## Cu4Pt3 (No. 139)
r2SCAN+SOC results
remark: doubtful: it includes the strain energy of another functional's geometry
ΔH_f: -0.11 eV per atom

## Co8Ti3Sc (No. 160)
SOGGA results
remark: doubtful: it includes the strain energy of another functional's geometry
ΔH_f: -0.33 eV per atom

## Cr4CP3 (No. 5)
r2SCAN meta-GGA results
ΔH_f: 0.12 eV per atom

## BaThSb2 (R-3m)
MACE-MPA-0 (machine-learned potential) results
ΔH_f: -1.01 eV per atom